Simulation summary

We ran DFT (r2SCAN) on a Ga atom (neighbours O at 1.84, 1.85, 1.85 and 1.86 Å; nearest metal Zn at 3.11 Å; 4.58 Å from the defect) at an O vacancy (charge +1; the missing O was bonded to 2 In, 1 Ga and 1 Zn; nearest metals Ga at 1.7 Å, Zn at 2.0 Å, In at 2.5 Å, In at 2.9 Å and Ga at 3.2 Å) in amorphous InGaZnO4 with a low mass density of 5.53 g cm⁻³ (remark: a learned potential made the glass; this form is never the stable one in HSE06) and found that its s-projected atomic spin population (PAW sphere) is 0.006 electrons, its p-orbital spin population in the atom's PAW sphere is 0.007 electrons and its d-orbital spin population in the atom's PAW sphere is 0.001 electrons.